Computed values

Q: What does HSE06 (partly with r²SCAN force constants) + T-matrix and Boltzmann transport give for a gallium dopant on a carbon site (GaC) in 4H-silicon carbide (4H, C(h) site, charge state +1, 2 unpaired electrons, free-carrier scattering neglected, defect concentration 1×10²⁰ cm⁻³, directionally averaged) (remark: the same calculation in r2SCAN missed its lab check on dopants that give free carriers; the defect's scattering is probably a little low; leaves out scattering by the defect's spin or reorientation; from a small supercell, whose images affect the defect strongly)?
A: The lattice thermal conductivity at 200 K is 225 W/(m K), the lattice thermal conductivity at 400 K is 112 W/(m K) and the lattice thermal conductivity at 600 K is 79.5 W/(m K).

Q: What does r²SCAN + T-matrix and Boltzmann transport give for a bromine dopant on an oxygen site (BrO) in magnesium oxide (MgO) (charge state +1, free-carrier scattering neglected, defect concentration 1 × 10²⁰ cm⁻³) (remark: this method missed its lab check on dopants that give free carriers; the defect's scattering is probably a little low)?
A: The lattice thermal conductivity at 200 K is 55.0 W/(m K), the lattice thermal conductivity at 400 K is 29.2 W/(m K) and the lattice thermal conductivity at 600 K is 19.8 W/(m K).

Task: estimate the PBEsol (partly with r²SCAN force constants) + T-matrix and Boltzmann transport result for a carbon dopant on an aluminum site (CAl) in alpha-alumina (direction-averaged, neutral charge state, spin S = 1/2, off-site carbon, concentration 1x10^20 cm^-3) (remark: the same calculation in r2SCAN missed its lab check; leaves out scattering by the defect's spin or reorientation).
Answer: lattice thermal conductivity at 200 K 54.0 W/(m K), lattice thermal conductivity at 400 K 22.1 W/(m K) and lattice thermal conductivity at 600 K 14.6 W/(m K)